Calculated properties

SiF₄ on AlN(0001) where each top Al atom carries either NH₂ (three in four) or NH₃ (one in four), molecularly adsorbed at 1.00 per nm² by r2SCAN+rVV10 (remark: the slab has an unscreened polarization field) => energy cost of deforming the surface to its adsorbed geometry 0.02 eV, adsorbate distortion energy 0.02 eV, interaction energy of the deformed adsorbate and surface -0.39 eV, E_ads,nl (nonlocal dispersion part of the adsorption energy) -0.18 eV, change in zero-point energy upon adsorption 0.01 eV, highest harmonic wavenumber of the adsorbate 1019 cm-1
hexagonal GaN, complex of a fluorine atom occupying a nitrogen lattice site and a fluorine atom occupying a nitrogen lattice site, minimum-energy configuration at every charge state by r²SCAN (remark: not checked against measurements) => relaxation volume in charge state +2 with the Fermi level at the valence band maximum 11.6 Å³, relaxation volume ΔV_rel of the +2 charge state, Fermi energy at the conduction band edge 23.0 Å³, linear strain dependence of the formation energy under in-plane biaxial tension on (001), defect charge +2, Fermi level pinned at the valence band edge -300 meV/%, strain derivative of the defect formation energy for uniaxial stress along [100] (tensile strain positive), charge state +2, E_F at the VBM, minimum over defect orientations -183 meV/%, strain coefficient of the formation energy (tension positive) for uniaxial loading along [100] with free lateral relaxation, most positive over orientations, charge +2, Fermi level at E_V -58 meV/%
gaseous ClO2, name: chlorine dioxide by ωB97X-D3(BJ) => Cl–O interatomic distance (central atom to ligand) 1.462 Å, O–Cl–O angle 116 degrees
amorphous HfO₂ on an amorphous Al₂O₃ substrate, Hf atom (bonded to 7 O at 1.99 to 2.62 Å; 0.3 Å into the amorphous HfO2 from the interface) in a stack by r2SCAN ΔSCF on HSE06 geometries (remark: atoms' shifts narrowly missed their lab check; one small model of the interface; the frozen core made Hf's shifts 21% too large in test molecules) => Hf 4f core-level shift with respect to the mean binding energy in the a-HfO₂ interior 0.61 eV
SiO adsorbed on Si-terminated IrSi(011) (axes b < a < c) by RPBE//rev-vdW-DF2 (remark: the same calculation in rev-vdW-DF2 missed its lab check on binding energies) => ΔG_ads (harmonic approximation, 200 °C, 10 Pa) -1.40 eV, ΔG_ads (harmonic approximation, 300 °C, 10 Pa) -1.14 eV, ΔG_ads (harmonic approximation, 400 °C, 10 Pa) -0.89 eV
2-butyne adsorbed on hydroxylated α-Al2O3(0001), with 15.3 bridging OH per nm², molecularly adsorbed at 0.73 per nm² by HSE06-D3//r2SCAN+rVV10 (remark: not checked against measurements) => adsorption energy (negative if bound) -0.60 eV
layered hexagonal (held flat) Al0.67Sc0.33N with Ti on 12.5% of the cation sites and compensating vacancies on 4.17% of the cation sites, stress-free, one quasi-random Al24Sc16Ti6N48 cell by r²SCAN (remark: not checked against measurements) => cell length a 3.472 Å, lattice constant c 4.293 Å
gas-phase dissociative electron attachment e⁻ + PCl2(OSiMe3) → PCl2 + OSiMe3⁻ by B2GP-PLYP-D3(BJ)//ωB97X-D3(BJ) (remark: not checked against measurements) => 0 K thermochemical threshold energy 1.50 eV
amorphous indium gallium zinc oxide with an atomic ratio of In:Ga:Zn = 4:2:3, In atom (bonded to 6 O; 3.33 Å from the defect) at an O vacancy holding one H (charge +1; as H on metal; the missing O was bonded to 2 In and 2 Ga; nearest metals Ga at 1.8 Å, Ga at 2.1 Å, In at 2.5 Å, In at 2.5 Å and Zn at 3.2 Å) by r²SCAN (remark: not checked against measurements; a learned potential made the glass; without the cell's charged background, about 0.2 eV higher per unit of positive charge; with the core hole its sign may differ) => initial-state In 1s core-level binding energy shift relative to the In average in the defect-free film 0.42 eV, initial-state In 1s core-level binding energy shift relative to the same atom in the defect-free structure 0.40 eV
freestanding ZrO₂ membrane with (-111) faces and 6 cation layers, derived from the monoclinic P21/c polymorph, bare, doped with 1 Ge for Zr per 44 Å² cell, dopants in the second cation layer by LDA on r2SCAN+rVV10 geometries (remark: not checked against measurements) => energy to incorporate germanium from rutile-structured GeO₂ while expelling monoclinic ZrO₂ 1.027 eV per Ge, ΔE_vac(doped) − ΔE_vac(undoped) with ΔE_vac taken as dopant-side face minus far face -0.08 eV
cassiterite (SnO₂), complex of a nitrogen atom occupying an oxygen lattice site and an antimony atom occupying a tin lattice site, charge 0, atom: Sb with 1 N at 1.96 Å and 5 O at 2.03 Å, part of the defect by r²SCAN => ground-state Bader charge of Sb 2.95 e
B20 CoSi, single-crystalline, (001) top surface, in-plane current with I ⟂ [100], specularity parameter p = 0 at all surfaces by r2SCAN + a Boltzmann size-effect model (remark: not checked against measurements; its bulk resistivity comes from a calculation that missed its lab check; leaves out conduction by topological surface states) => resistivity of a 5 nm wide square wire at 295 K 361 uOhm cm, resistivity of a 10 nm wide square wire at 295 K 234 uOhm cm, resistivity of a 20 nm wide square wire at 295 K 160 uOhm cm
amorphous-phase InGaZnO₄, In atom (with a share of the trapped electrons; neighbours O at 2.14 and 2.33 Å; nearest metal Zn at 3.24 Å; 2.86 Å from the defect) at interstitial H (charge -1; as a hydroxyl; nearest metals Ga at 2.3 Å, In at 2.8 Å, In at 2.9 Å, In at 3.2 Å and In at 3.3 Å) by LAK on r2SCAN geometries (remark: such values missed their lab check, which had only other elements; a learned potential made the glass; it may ionize in a larger cell; metals trap two of the electrons, and in HSE06 such forms are almost never as stable as charge +1) => ¹¹⁵In quadrupolar coupling constant C_Q -364 MHz, asymmetry parameter η of the electric field gradient tensor 0.77
(101) surface of α-cristobalite SiO₂ with a single-silanol density of 4.9 nm⁻², Si atom (in C3H9O3Si; bonded to O and 2 C, and to O of the surface) of the adsorbed product of the step O-SiMe3* + O3 → O-SiMe2(OOOMe)* (earlier: SiMe3(NMe2) binds at O-H and loses NMe2 as HNMe2), surface coverage 0.61 nm⁻² by r2SCAN ΔSCF on r2SCAN+rVV10 geometries (remark: its lab check passed, but had no case like this; the product may have lower forms) => silicon 2p3/2 ionisation energy referred to the adsorbate-free surface's vacuum level after calibration against a single measured line 107.49 eV, Si 2p3/2 chemical shift referenced to the substrate's own Si 2p3/2 line -1.15 eV, Si 2p3/2 XPS shift due to initial-state effects, measured from the substrate's own peak -0.93 eV, Si 2p3/2 core-level shift from the substrate line (final-state part only) -0.22 eV
bare Mo(110) slab, Zn atom (bonded to 2 C, and to 4 Mo of the surface) of intact adsorbed ZnEt2, surface coverage 0.89 nm⁻² by PBEsol ΔSCF on r2SCAN+rVV10 geometries (remark: its lab check passed, but had no case like this; its calibration, in a metal, may not carry over; at best metastable, as a reacted form is lower) => E_B(Zn 2p3/2) (E_F = 0, calibrated to one experimental line) 1021.19 eV
HBr adsorbate on a bare m-HfO₂(-111) slab, molecularly adsorbed at 0.76 per nm² by RPA@PBEsol//r2SCAN+rVV10 (remark: not checked against measurements; at best metastable, as a reacted form is lower in r2SCAN+rVV10) => adsorption energy (negative if bound) -0.40 eV
hexagonal La₂O₃ (No. 164), interstitial hydrogen, charge +1, atom: O with 1 H at 0.98 Å and 6 La at 2.72 to 3.00 Å, 1.0 Å from the defect by r²SCAN => ground-state Bader charge of O -1.38 e, change in O Bader charge relative to the perfect crystal 0.06 e
pristine CoSi₂(111) terminated by a complete Si–Co–Si triple layer, N atom (bonded to 2 H, and to Si and Co of the surface) of intact adsorbed NH2, surface coverage 0.91 nm⁻² by RPBE ΔSCF on r2SCAN+rVV10 geometries (remark: its lab check passed, but had no case like this) => E_B(N 1s) (E_F = 0, calibrated to one experimental line) 398.74 eV
gaseous Mo(C2H4)(CO)2, name: dicarbonyl(ethylene)molybdenum by binary-encounter-Bethe (BEB) theory on Hartree-Fock orbitals with an ωB97M-V threshold (remark: not checked against measurements; Hartree-Fock's electronic state may differ from DFT's) => maximum total EI cross section 17.0 Å², electron ionization (EI) cross-section peak energy 77 eV
bare bixbyite-type In₂O₃(111), reaction In* + B(CH3)3(g) → [1 B in In's place]* + In(CH3)3(g) at a top In atom (originally bonded to 5 O), surface unit cell of 1.78 nm² by rev-vdW-DF2//r2SCAN+rVV10 (remark: not checked against measurements) => conversion energy ΔE_conv 1.56 eV
gas-phase dissociation TaEtCl2 → TaEtCl + Cl by ωB97M-V//ωB97X-D3(BJ) (remark: not checked against measurements; a ground state's spin is unsure) => D_0 4.66 eV
Si(100)-(2×1), with one H on each dimer atom, (cyclopentadienyl)tris(dimethylamido)hafnium adsorbed, 1.18 nm² cell, gas at 10 Pa by transition-state theory on ωB97M-V//r2SCAN+rVV10 (remark: not checked against measurements) => log10 of the equilibrium fractional coverage by the intact molecule at 250 °C, ignoring reactions -8.1
Al(CH₃)I₂* on Al-terminated θ-CuAl₂(001) by detailed balance with unit sticking on rev-vdW-DF2 (remark: this method missed its lab check on binding energies) => log10(k_d/s⁻¹) for desorption at 200 °C -2.5, log10(k_d/s⁻¹) for desorption at 300 °C 0.9, log10(k_d/s⁻¹) for desorption at 400 °C 3.3
[NbOF₃(OH)(H₂O)]- (solvent: water), octahedral, spin multiplicity 1 by B3LYP-D4/C-PCM with 12 explicit outer waters => average bond distance r(Nb–F) 1.970 Å, mean Nb–oxo bond distance 1.753 Å, mean Nb–O(hydroxo) distance 1.965 Å, Nb–water bond distance (avg.) 2.380 Å, number of hydrogen bonds accepted from the solute by outer-shell water molecules 3, n_HB accepted from outer-shell waters 7
zinc-blende Ge₀.₅Si₀.₅, zirconium atom occupying a silicon lattice site by HSE => closest zirconium–germanium distance, charge state 0 2.54 Å, Zr dopant offset from the lattice site at q = 0 1.06 Å
atomic S adsorbed on TiN(111), with a full layer of NH in the places of the next N, coverage 1.08 per nm² by vdW-DF2 (remark: an idealized termination; a bond of the surface opens) => minimum S-Ti distance between adsorbate S and surface Ti 2.15 Å
decomposition HN(CH₃)₂* → N(CH₃)₂* + H* over Al-terminated γ-TiAl(110) by optB88-vdW//rev-vdW-DF2 (remark: the same calculation in rev-vdW-DF2 missed its lab check) => transition-state energy relative to the adsorbed reactant 1.08 eV, E_TS relative to the gas-phase reactant -0.11 eV
wurtzite ZnO (P63mc), Al on Zn's site next to Sn on Zn's site, charge +1, atom: Al with 4 O at 1.76 to 1.80 Å, part of the defect by r2SCAN ΔSCF (remark: such values missed their lab check, which had only other elements) => Al 2p core-level binding energy shift relative to substitutional Al on the Zn site in charge state +1 -0.22 eV, Al 2p BE shift due to initial-state effects, relative to the Al-on-Zn defect at q = +1 -0.16 eV, core-hole screening contribution to the Al 2p binding-energy shift with respect to substitutional Al_Zn with charge +1 -0.06 eV
added Na atom in a-TeO₂, charge state +1, averaged over cells by PBEsol on r2SCAN geometries (remark: not checked against measurements; a learned potential made the glass) => activation barrier for moving 10 Å from the ground-state site 1.21 eV
gaseous GaMe2(nPr), name: dimethyl(propyl)gallium by r2SCAN-D4//ωB97X-D3(BJ) (remark: this method's mean absolute error is over its lab check's limit) => vertical IP 8.65 eV
gaseous GaCpCl2⁻, doublet, rearranged, anion of: dichloro(cyclopentadienyl)gallium by ωB97X-D3(BJ) => net atomic charge of gallium in the Hirshfeld scheme 0.23 e, Hirshfeld atomic charge of each Cl -0.38 e, net Hirshfeld spin population at the Ga site 0.66, Hirshfeld spin population ρ_spin of each Cl 0.09
the gas-phase reaction TiCl4 + H2S → TiCl3(SH) + HCl by ωB97M(2)//PBE0-D3(BJ) (remark: not checked against measurements) => ΔH_rxn at 298 K 51.7 kJ mol⁻¹